Computed values

At the optB88-vdW//rev-vdW-DF2 level, atomic oxygen on the (211) surface of rhodium precovered with 1.7 ethylcyclopentadienyl groups per square nanometer (slab cell with a surface area of 1.78 nm²) (remark: the same calculation in rev-vdW-DF2 missed its lab check on clean surfaces) shows a formation energy ΔEf with respect to gaseous H2O and H2 of -0.15 eV. At the optB88-vdW//rev-vdW-DF2 level, HCOO on N(CH3)2-precovered Mo(110) (4.5 N(CH3)2/nm²) (slab cell with a surface area of 1.12 nm²) (remark: the same calculation in rev-vdW-DF2 missed its lab check on clean surfaces; the layer rearranges into a higher form than its reference, and a lower one may exist; an adsorbed state may be short-lived) shows a formation energy (gas-phase references: H2O, CH4, H2) of 0.38 eV and a ΔE_ads relative to the clean surface (positive = weaker adsorption) of 0.64 eV. According to HISS, interstitial C near the interface of nitrided SiO2 on the polar faces of 4H-SiC (0.6 Å into the amorphous SiO2 from interface 2, the C face, (000-1), of 4H-SiC against nitrided SiO2, bonded to 1 C + 3 Si at charge +2, bonded to 1 C + 2 Si at charge -4, Fermi level at the VBM of 4H-SiC, against graphite) (remark: one site in one model; includes a wider rearrangement of the stack; the defect moves or rebonds away from this site; not checked against measurements) has a formation energy of the defect with charge q = -1 of 5.80 eV. According to r2SCAN+rVV10//rev-vdW-DF2, CH3CHOH adsorbate on Ru(0001) predosed with 1.3 cod per square nanometre (1.59 nm² cell, cod: 1,5-cyclooctadiene) (remark: the same calculation in rev-vdW-DF2 missed its lab check on clean surfaces) has a formation energy (gas-phase references: CH4, H2O, H2) of 1.50 eV. At the r2SCAN+rVV10//rev-vdW-DF2 level, cyclo-CCCH2CH2CCCH2CH_ads at the Ir(100) surface (remark: the same calculation in rev-vdW-DF2 missed its lab check) shows a formation energy ΔEf with respect to gaseous CH4 and H2 of 7.09 eV. According to rev-vdW-DF2, acac adsorbed on Al-terminated θ-CuAl2(001) precovered with 10.9 Al per nm² (1.83 nm² cell, acac: acetylacetonate) (remark: this method missed its lab check on clean surfaces; the surface itself rearranges; the layer rearranges into a higher form than its reference, and a lower one may exist) has a formation energy (gas-phase references: CH4, H2O, H2) of 2.95 eV. According to r2SCAN+rVV10//rev-vdW-DF2, Ti(cyclo[CCHCHCHCH])Cl3 adsorbed on Si/Ti-terminated C54-TiSi2(131) (axes a < b < c) (remark: the same calculation in rev-vdW-DF2 missed its lab check; an adsorbate's ring lies on the surface, and has nearly left its metal; close to its periodic image, so may depend on the cell's size; some starts fell apart, so it may be short-lived) has a formation energy (reference phases: Ti(s), CH4(g), HCl(g), H2(g)) of -1.15 eV. According to optB88-vdW//rev-vdW-DF2, CH2CC adsorbed on Hf/N-terminated HfN(100) (remark: the same calculation in rev-vdW-DF2 missed its lab check) has a formation energy ΔEf with respect to gaseous CH4 and H2 of 3.60 eV. At the HISS level, interstitial O near the interface of amorphous HfO2 on amorphous InGa3Zn2O8 (0.7 Å into the amorphous HfO2 from interface 1, bonded to 1 O at charge +2, bonded to 2 Hf + 2 Zn at charge -2, Fermi level at the VBM of amorphous InGa3Zn2O8, against O2 molecules) (remark: one site in one model; includes a wider rearrangement of the stack; not converged with the cell's size; not checked against measurements) shows a formation energy of the defect with charge q = 0 of 0.51 eV. At the HSE06 hybrid DFT level, Ge on Si's site near the interface of pseudomorphic Si0.5Ge0.5 on Si(001) (3.4 Å into the Si from interface 1, at a site bonded to 4 Si, Fermi level at the VBM of Si0.5Ge0.5, against Ge and Si) (remark: one site in one model; not checked against measurements) shows a formation energy of the defect with charge q = 0 of 0.04 eV. At the HISS level, O_i defect in amorphous In-Ga-Zn oxide, cation ratio In:Ga:Zn = 2:1:2 (at a site where it rests at charge 0 as a peroxide ion, with O bonded to Ga at 1.97 Å, In at 2.24 Å, and O bonded to Zn at 1.98 Å, Zn at 2.00 Å, Zn at 2.43 Å, Fermi level at the conduction band minimum, against ½O2) (remark: a learned potential made the glass; not checked against measurements, and a related check on crystals missed; a single hole may be bound too weakly; one site in one model; includes a lasting rearrangement of the glass) shows a formation energy at charge -1 of -0.01 eV. At the HISS level, a Ga vacancy near the Al2O3/In0.5Ga0.5As(110) interface (5.0 Å into the In0.5Ga0.5As from interface 1, the upper (110) face of In0.5Ga0.5As against Al2O3, at a site bonded to 4 As, Fermi level at the VBM of In0.5Ga0.5As, against α-Ga) (remark: one site in one model; includes a wider rearrangement of the stack; not converged with the cell's size; a hybrid's energy for a metal is a doubtful reference; not checked against measurements) shows a formation energy of the defect with charge q = -3 of 4.99 eV.